Calculated properties

Compound & Symmetry & Case & Functional & Remark & DOS near E$_{F}$ (about ±0.2 eV) [states/eV per atom] \\
\hline
TaRu$_{3}$Al$_{2}$ & P4/mmm, no. 123 & - & r²SCAN & - & 0.325 \\
LaPd$_{2}$GeSb & P4/nmm, no. 129 & (110) surface plane, 6.7 Å thick film & HSE06 & - & 0.611 \\
MoAl & Fd-3m & (001) surface, 7.7 Å film & PBEsol & - & 0.806 \\
ScAgZn$_{2}$ & F$\bar{4}$3m, no. 216 & (110) surface plane, 4.5 Å thick film & r2SCAN+SOC & doubtful & 0.503 \\
RuO2 & C2/m & (110) surface, 9.0 Å film & TM & - & 0.492 \\
GeSi3C3Sn & Amm2 & (010) surface, 13.8 Å film & PBEsol & doubtful & 0.287 \\
PdAuSb$_{2}$ & P$\bar{3}$m1, no. 164 & (10$\bar{1}$0) surface plane, 11.1 Å thick film & r2SCAN+SOC & doubtful & 0.457 \\
HfZrC & P3m1, no. 156 & (11$\bar{2}$0) surface plane, 8.2 Å thick film & HSE06 & - & 0.588 \\
ZrAgAl & P$\bar{6}$m2, no. 187 & (11$\bar{2}$0) surface plane, 6.7 Å thick film & r2SCAN+rVV10+SOC & - & 0.822 \\
Pt3Al & Pm-3m & (311) surface, 7.0 Å film & LDA & - & 0.719 \\
Pd8Al2Sb & C2/m & (100) surface, 6.6 Å film & optB88-vdW & - & 0.502 \\
Ti$_{2}$NbIn & Fm$\bar{3}$m, no. 225 & (110) surface plane, 6.9 Å thick film & MS-PBEl & - & 1.452 \\
Ca$_{6}$ZnGa & I4/mmm, no. 139 & (100) surface plane, 13.1 Å thick film & PBEsol & - & 0.940 \\
Pt$_{2}$Au & P$\bar{3}$m1, no. 164 & (0001) surface plane, 13.9 Å thick film & HSE06 & - & 0.717 \\
vanadium monoxide & P4/nmm, no. 129 & (100) surface plane, 9.8 Å thick film & HISS & - & 0.084 \\
TaW$_{6}$ & R$\bar{3}$, no. 148 & (10$\bar{1}$0) surface plane, 3.4 Å thick film & PBEsol & - & 1.186 \\